AgC2N3 in P3121, holes / r2SCAN with spin–orbit coupling / thermoelectric power (TEP) at 300 K with doping of 1e+18 per cubic centimetre 727 μV/K / thermoelectric power (TEP) at 300 K with doping of 1e+19 per cubic centimetre 529 μV/K / thermoelectric power (TEP) at 300 K with doping of 1e+20 per cubic centimetre 332 μV/K / thermoelectric power (TEP) at 300 K with doping of 1e+21 per cubic centimetre 151 μV/K
beta-K2Te2, holes / r2SCAN with spin–orbit coupling (remark: The undoped crystal's own electrons and holes change the coefficient by 10 μV/K or more up to 10¹⁹ per cm³ at 900 K, and the second set's often at heavier doping and lower temperature too. Those values hang on the gap, and on giving electrons and holes the same relaxation time. r2SCAN usually makes a gap too narrow. HSE06 gives these bands a gap of 1.19 eV) / thermoelectric power (TEP) at 300 K with doping of 1e+21 per cubic centimetre 34 μV/K
4H-ZnS in P63mc, holes / HSE06 with spin–orbit coupling / thermoelectric power (TEP) at 300 K with doping of 1e+18 per cubic centimetre 549 μV/K / thermoelectric power (TEP) at 300 K with doping of 1e+19 per cubic centimetre 354 μV/K / thermoelectric power (TEP) at 300 K with doping of 1e+20 per cubic centimetre 178 μV/K / thermoelectric power (TEP) at 300 K with doping of 1e+21 per cubic centimetre 61 μV/K
TaNiB2 in Pnma, electron carriers / r2SCAN with spin–orbit coupling (remark: The undoped crystal's own electrons and holes change the coefficient by 10 μV/K or more up to 10²¹ per cm³ at 300 K, up to 10²¹ at 600 K and up to 10²¹ at 900 K, and the second set's often at heavier doping and lower temperature too. Those values, of which some even have their sign reversed, hang on the overlap, and on giving electrons and holes the same relaxation time. r2SCAN can close a real gap. HSE06 gives these bands no gap) / thermoelectric power (TEP) at 300 K with doping of 1e+18 per cubic centimetre 2 μV/K / thermoelectric power (TEP) at 300 K with doping of 1e+19 per cubic centimetre 2 μV/K / thermoelectric power (TEP) at 300 K with doping of 1e+20 per cubic centimetre 2 μV/K
Ba3Ge2N2 in P21/m, holes / r2SCAN with spin–orbit coupling (remark: The undoped crystal's own electrons and holes change the coefficient by 10 μV/K or more up to 10²¹ per cm³ at 300 K, up to 10²¹ at 600 K and up to 10²¹ at 900 K, and the second set's often at heavier doping and lower temperature too. Those values, of which some even have their sign reversed, hang on the overlap, and on giving electrons and holes the same relaxation time. r2SCAN can close a real gap. HSE06 gives these bands no gap) / thermoelectric power (TEP) at 300 K with doping of 1e+20 per cubic centimetre -6 μV/K
KHgAs in P63/mmc, holes / r2SCAN with spin–orbit coupling (remark: The undoped crystal's own electrons and holes change the coefficient by 10 μV/K or more up to 10²⁰ per cm³ at 300 K, up to 10²⁰ at 600 K and up to 10²⁰ at 900 K, and the second set's often at heavier doping and lower temperature too. Those values, of which some even have their sign reversed, hang on the gap, and on giving electrons and holes the same relaxation time. r2SCAN usually makes a gap too narrow) / thermoelectric power (TEP) at 300 K with doping of 1e+19 per cubic centimetre 8 μV/K
high-BaSi2O5, holes / r2SCAN with spin–orbit coupling (remark: The holes are so heavy that they may hop rather than move in bands, which the calculation assumes) / thermoelectric power (TEP) at 300 K with doping of 1e+21 per cubic centimetre 115 μV/K
SrBi2O6 in P-31m, holes / HSE06 with spin–orbit coupling (remark: The holes are so heavy that they may hop rather than move in bands, which the calculation assumes) / thermoelectric power (TEP) at 300 K with doping of 1e+18 per cubic centimetre 829 μV/K / thermoelectric power (TEP) at 300 K with doping of 1e+19 per cubic centimetre 631 μV/K / thermoelectric power (TEP) at 300 K with doping of 1e+20 per cubic centimetre 433 μV/K / thermoelectric power (TEP) at 300 K with doping of 1e+21 per cubic centimetre 237 μV/K
NaScSi2O6 in C2/c, electron carriers / HSE06 with spin–orbit coupling (remark: The electrons are so heavy that they may hop rather than move in bands, which the calculation assumes) / thermoelectric power (TEP) at 300 K with doping of 1e+18 per cubic centimetre -751 μV/K / thermoelectric power (TEP) at 300 K with doping of 1e+19 per cubic centimetre -553 μV/K / thermoelectric power (TEP) at 300 K with doping of 1e+20 per cubic centimetre -356 μV/K / thermoelectric power (TEP) at 300 K with doping of 1e+21 per cubic centimetre -171 μV/K
TlHg5Cl11 in C2/m, holes / HSE06 with spin–orbit coupling / thermoelectric power (TEP) at 300 K with doping of 1e+21 per cubic centimetre 35 μV/K
LaPdP in P63/mmc, electrons / r2SCAN with spin–orbit coupling (remark: The undoped crystal's own electrons and holes change the coefficient by 10 μV/K or more up to 10²¹ per cm³ at 300 K, up to 10²¹ at 600 K and up to 10²¹ at 900 K, and the second set's often at heavier doping and lower temperature too. Those values hang on the overlap, and on giving electrons and holes the same relaxation time. r2SCAN can close a real gap. HSE06 gives these bands no gap) / thermoelectric power (TEP) at 300 K with doping of 1e+21 per cubic centimetre -9 μV/K
ThGa2 in P6/mmm, electron carriers / HSE06 with spin–orbit coupling / thermoelectric power (TEP) at 300 K with doping of 1e+18 per cubic centimetre -40 μV/K / thermoelectric power (TEP) at 300 K with doping of 1e+19 per cubic centimetre -40 μV/K / thermoelectric power (TEP) at 300 K with doping of 1e+20 per cubic centimetre -38 μV/K / thermoelectric power (TEP) at 300 K with doping of 1e+21 per cubic centimetre -28 μV/K
21H-SiC in P3m1, holes / HSE06 with spin–orbit coupling / thermoelectric power (TEP) at 300 K with doping of 1e+18 per cubic centimetre 586 μV/K / thermoelectric power (TEP) at 300 K with doping of 1e+19 per cubic centimetre 389 μV/K / thermoelectric power (TEP) at 300 K with doping of 1e+20 per cubic centimetre 209 μV/K / thermoelectric power (TEP) at 300 K with doping of 1e+21 per cubic centimetre 77 μV/K
MoCr2Si6 in C222, electron carriers / HSE06 with spin–orbit coupling / thermoelectric power (TEP) at 300 K with doping of 1e+18 per cubic centimetre -551 μV/K / thermoelectric power (TEP) at 300 K with doping of 1e+19 per cubic centimetre -354 μV/K / thermoelectric power (TEP) at 300 K with doping of 1e+20 per cubic centimetre -174 μV/K / thermoelectric power (TEP) at 300 K with doping of 1e+21 per cubic centimetre -70 μV/K
Ta3Ru5B2 in P4/mbm, electron carriers / HSE06 with spin–orbit coupling / thermoelectric power (TEP) at 300 K with doping of 1e+20 per cubic centimetre -6 μV/K / thermoelectric power (TEP) at 300 K with doping of 1e+21 per cubic centimetre -2 μV/K
MgAgAs-type TiPtGe, holes / HSE06 with spin–orbit coupling / thermoelectric power (TEP) at 300 K with doping of 1e+18 per cubic centimetre 590 μV/K / thermoelectric power (TEP) at 300 K with doping of 1e+19 per cubic centimetre 393 μV/K / thermoelectric power (TEP) at 300 K with doping of 1e+20 per cubic centimetre 204 μV/K / thermoelectric power (TEP) at 300 K with doping of 1e+21 per cubic centimetre 69 μV/K